DFT results

[G0W0 from r2SCAN] ZnBa2SbO6 [Fm-3m, No. 225]: G0W0/r2SCAN relative band narrowing at E_F = 10 %, occupied quasiparticle bandwidth from one-shot GW on r2SCAN = 6.36 eV, Fermi-level renormalisation factor Z from single-shot GW on r²SCAN = 0.48